{"formula": "hydroxylated rutile SnO2(110), with 4.7 terminal OH and 4.7 bridging OH per nm²", "case": "ordered monolayer of the aminosilane C10H17NSi (O-H* + R-SiMe2(NMe2) → O-SiMe2R* + HNMe2, R = phenyl), 3.11 molecules per nm², 2 per cell", "xc": "BEEF-vdW on rev-vdW-DF2 geometries", "remark": "this kind of calculation missed its lab check; sensitive to the slab's thickness; such changes were mostly too negative", "coating-induced vacuum level shift without band bending [eV]": -0.33}
{"formula": "Si(111), with one OH on each top Si atom", "case": "ordered monolayer of the silanetriol C10H7F17O3Si (O-H* + R-Si(OH)3 → O-Si(OH)2R* + H2O, R = 1H,1H,2H,2H-perfluorodecyl), 3.13 molecules per nm², 2 per cell", "xc": "optB88-vdW on rev-vdW-DF2 geometries", "remark": "this kind of calculation missed its lab check; such changes were mostly too negative; the silanes aren't cross-linked", "coating-induced vacuum level shift without band bending [eV]": 0.92}
{"formula": "adsorbate-free rutile-type TiO2(110)", "case": "ordered monolayer of the thiol C7H8S (R-SH → RS* + H*, R = benzyl, H* on a surface anion), 3.49 molecules per nm², 2 per cell", "xc": "BEEF-vdW on rev-vdW-DF2 geometries", "remark": "this kind of calculation missed its lab check; sensitive to the slab's thickness; such changes were mostly too negative; protons moved, so the layer isn't quite the equation's product", "coating-induced vacuum level shift without band bending [eV]": -1.15}
{"formula": "bare NiAl(110)", "case": "ordered monolayer of the carboxylic acid C3H6O2 (R-COOH → RCOO* + ½ H2, R = ethyl), 4.33 molecules per nm², 1 per cell", "xc": "r2SCAN+rVV10 on rev-vdW-DF2 geometries", "remark": "this kind of calculation missed its lab check; such changes were mostly too negative", "Φ_coated − Φ_uncoated [eV]": -2.07}
{"formula": "bare Rh(111)", "case": "ordered monolayer of the sulfonic acid C6H6O3S (R-SO3H → RSO3* + ½ H2, R = phenyl), 4.6 molecules per nm², 2 per cell", "xc": "BEEF-vdW on rev-vdW-DF2 geometries", "remark": "this kind of calculation missed its lab check; such changes were mostly too negative", "Φ_coated − Φ_uncoated [eV]": -2.56}
{"formula": "bare tetragonal SrTiO3(001), SrO-ended", "case": "ordered monolayer of the sulfonic acid C18H38O3S (R-SO3H → RSO3* + H*, R = octadecyl, H* on a surface anion), 3.3 molecules per nm², 1 per cell", "xc": "BEEF-vdW on rev-vdW-DF2 geometries", "remark": "this kind of calculation missed its lab check; such changes were mostly too negative", "coating-induced vacuum level shift without band bending [eV]": 1.29}
{"formula": "bare monoclinic ZrO2(-111)", "case": "ordered monolayer of the thiol C11H25NS (R-SH → RS* + H*, R = 11-aminoundecyl, H* on a surface anion), 2.25 molecules per nm², 1 per cell", "xc": "BEEF-vdW on rev-vdW-DF2 geometries", "remark": "this kind of calculation missed its lab check; such changes were mostly too negative", "coating-induced vacuum level shift without band bending [eV]": -1.30}
{"formula": "bare (10-10)-oriented AlN surface", "case": "ordered monolayer of the carboxylic acid C9H18O2 (R-COOH → RCOO* + H*, R = octyl, H* on a surface anion), 2.59 molecules per nm², 2 per cell", "xc": "optB88-vdW on rev-vdW-DF2 geometries", "remark": "this kind of calculation missed its lab check; such changes were mostly too negative", "coating-induced vacuum level shift without band bending [eV]": -1.50}